DFT results

At the r²SCAN+rVV10 level, a bilayer of MoSSe (Se-Mo-S from the bottom) on MoSSe (S-Mo-Se from the bottom) midway between AbA BcB and AbA CaC stacking (bottom-up stacking notation, uppercase anions) (remark: not checked against measurements) shows a total energy minus that of the AbA BcB stacking sequence of 13.22 meV per unit cell and an interlayer spacing d (between the facing atomic planes) of 3.414 Å.
At the r²SCAN on PBEsol geometries level, interstitial B at the 1/2⟨111⟩ screw dislocation in Mo (space group Im-3m) (Burgers vector 1/2⟨111⟩, line along ⟨111⟩, one defect per 8.1 Å of line) (remark: this method missed its lab check in other metals) shows a segregation energy to the dislocation, sign chosen so that positive means attraction of 1.81 eV.
According to rev-vdW-DF2, the reaction (CH3)2NNH2* → CH3N(CH3)NH* + H* on N-terminated ε-TaN(10-11) (remark: this method missed its lab check) has an activation energy from the adsorbed reactant of 0.42 eV and an apparent activation barrier, referenced to the gas-phase reactant of -1.64 eV.
At the transition-state theory on rev-vdW-DF2//r²SCAN+rVV10 level, the reaction Mo(CO)6 → Mo(CO)5* + CO at a full inhibitor layer of 2,2,6,6-tetramethyl-3,5-heptanedione (enol) (bound by Hthd + NH2* → C11H19O2* + NH3; 1.7 per nm²), less one molecule per cell, on a-Si₃N₄ slab terminated by NH₂ (4.3 nm⁻²) and NH (4.3 nm⁻²) (1.16 nm² slab cell, gas phase at 10 Pa) (remark: not checked against measurements; its edge-sharing tetrahedra may be unusually reactive; one patch of a glass that a learned potential made; the reference layer relaxed to a lower form; the slab has a lower form; with estimated vibrations) shows a lg(r_net / s⁻¹) per site, competing pathways excluded, T = 150 °C of -10.3, a lg(r_net / s⁻¹) per site, competing pathways excluded, T = 250 °C of -8.4 and a lg(r_net / s⁻¹) per site, competing pathways excluded, T = 350 °C of -7.1.
At the HSE06 on r²SCAN geometries level, an H atom (neighbours In at 1.79 Å (which has 5 O), Zn at 1.85 Å (4 O); nearest O at 2.42 and 2.48 Å) at interstitial H (charge -1; as H on metal; nearest metals In at 1.8 Å, Zn at 1.9 Å, Ga at 2.7 Å, In at 2.9 Å and In at 3.3 Å) in amorphous phase of In-Ga-Zn-O with 3:1:1 cation stoichiometry (remark: such values missed their lab check, which had only other elements; a learned potential made the glass; usually not the lowest form at this charge) shows a ²H NMR quadrupolar coupling parameter C_Q of 0.043 MHz and an electric-field-gradient (EFG) asymmetry η of 0.72.
According to GGA-PBEsol, perovskite SrTiO3 with 4 Ca for Sr in 8 formula units (one quasi-random cell, (110) film at +2% biaxial strain, space group P1) (remark: not checked against measurements; for one orientation of the dopants) has a minimum Γ-point optical phonon wavenumber (40-atom cell, without LO/TO splitting) of 50 cm^-1 and a highest optical phonon frequency at q = 0 (40-atom cell, no non-analytical correction) of 794 cm^-1.
According to DD-PBE0 on HSE06 geometries, P on C's site next to a vacancy of C in 4H-SiC (space group P63mc) (4H polytype, charge 0, spin 1/2, on the hexagonal site of C and the quasi-cubic site of C, about Cs symmetry, nucleus: C with 4 Si at 1.86 to 1.90 Å, 1.9 Å from the atom with the most spin, mean of 2 alike) (remark: this charge is never the stable one) has an isotropic HFCC for ¹³C of 4.91 MHz, a dipolar ¹³C hyperfine coupling constant T (A∥ = a_iso + 2T) of 1.66 MHz and a net spin within the atom's Voronoi cell of 0.015 electrons.
At the HSE06 level, interstitial Ni in wurtzite GaN (space group P63mc) (charge +2, spin 1, about C3v symmetry, nucleus: Ga with 4 N at 1.84 to 2.06 Å and 1 Ni at 2.29 Å, 2.29 Å from the atom with the most spin, mean of 3 alike) (remark: the isotropic part lacks core polarization) shows an isotropic hyperfine parameter a(⁶⁹Ga) of -18.7 MHz and an axial hyperfine coupling constant b of ⁶⁹Ga (with A∥ = a + 2b) of 0.68 MHz.
At the LAK on r²SCAN geometries level, a Zn atom (bonded to 4 O; 2.65 Å from the defect) at an O vacancy (charge +2; the missing O was bonded to 4 Zn; nearest metals Zn at 2.4 Å, Zn at 2.5 Å, Zn at 2.5 Å, Zn at 2.6 Å and Zn at 2.8 Å) in amorphous indium zinc oxide with an atomic In:Zn ratio of 1:3 (remark: such values missed their lab check; a learned potential made the glass) shows a C_Q(⁶⁷Zn) of 15.7 MHz.
According to harmonic transition-state theory on optB88-vdW//rev-vdW-DF2, the reaction Rh(C2H4)2(Cp)* → Rh(C2H4)(Cp)* + C2H4* on Rh(111) precovered with 1.3 (Cp) per nm² (in-plane cell area 1.57 nm²) (remark: the same calculation in rev-vdW-DF2 missed its lab check on clean surfaces' barriers; any barrier to entering the layer is left out; may be too fast, as any rise to the separated fragments isn't counted) has a log10(sr) at 300 °C, with sr the reactive sticking coefficient without blocking by the layer of -0.8.
At the ωB97M-V//r²SCAN+rVV10 level, the reaction N-AlCl2* + NH3 → N-AlCl(NH2)* + HCl (co-reactant's ligand exchange; following N-H* + AlCl3 → N-AlCl2* + HCl; the grafted Al is bonded to one N and two NH2 of the surface) on AlN(10-10), outermost Al atoms each bonded to one NH₂, outermost N atoms each bonded to one H (A = 0.93 nm² per surface cell) (remark: r2SCAN+rVV10 missed its lab check on barriers; a higher saddle may lie on the way) shows an energy barrier measured from the adsorbed state of 0.89 eV, a ΔETS with reactants at infinite separation as reference of 0.39 eV, a reverse barrier height with respect to an intermediate of 0.74 eV and a max(Ej − Ei) over all states i and later states j of the reaction path, including the desorbed state of 1.53 eV.
According to r²SCAN, an O atom (bonded to 1 In, 1 Ga and 1 Zn; 3.76 Å from the defect) at an O vacancy holding one H (charge -1; as H on metal; the missing O was bonded to 3 In; nearest metals In at 2.0 Å, In at 2.6 Å, In at 2.9 Å, Zn at 3.1 Å and In at 3.6 Å) in low-density a-InGaZnO₄ model with ρ = 4.75 g·cm⁻³ (remark: not checked against measurements; a learned potential made the glass; metals trap two of the electrons, and in HSE06 such forms are almost never as stable as charge +1; without the cell's charged background, about 0.2 eV higher per unit of positive charge; with the core hole its sign may differ) has an initial-state O 1s core-level shift (CLS) from the mean O binding energy in the defect-free film of 0.44 eV and a defect-induced initial-state shift in the O 1s binding energy of the same atom of 0.10 eV.
At the r²SCAN level, the (33-67)[1-100] symmetric tilt grain boundary in hcp Ru (remark: not checked against measurements) shows a work of separation of the interface of 5.11 J/m2.
At the RPBE//rev-vdW-DF2 level, the reaction Ni(CH3N(CH3)CH2C(CH3)O)* → Ni* + CH3N(CH3)CH2C(CH3)O* on Ni-terminated δ-Ni2Si(100) (axes b < a < c) (remark: this method puts whole depositions too far uphill) shows a reaction energy E_rxn, non-interacting separate adsorbates of 0.02 eV.
According to HSE06 ΔSCF on r²SCAN+rVV10 geometries, an O atom (in C2H7HfO3Zn; bonded to Zn and Hf; accepting an H bond from O) of the adsorbed product of the step Hf-O-H* + ZnEt2 → Hf-O-ZnEt* + C2H6 (earlier: HfCl4 binds at O-H and loses Cl as HCl, then H2O replaces the grafted group's Cl with OH, releasing HCl (three times)) on (101) surface of α-cristobalite SiO₂ with a single-silanol density of 4.9 nm⁻² (surface concentration Γ = 0.61 nm⁻²) (remark: not checked against measurements; the product may have lower forms) has an O 1s CLS relative to O coordinated to 2 H in an isolated H₂O molecule of -3.99 eV.
At the transition-state theory on CCSD(T)//PBE0-D3(BJ) level, the gas-phase reaction P(NEtMe)3 → P(NHMe)(NEtMe)2 + C2H4 (remark: not checked against measurements) shows a log10 k_uni (s⁻¹) in the high-pressure limit at 200 °C of -17.3, a log10 k_uni (s⁻¹) in the high-pressure limit at 300 °C of -12.0 and a log10 k_uni (s⁻¹) in the high-pressure limit at 400 °C of -8.2.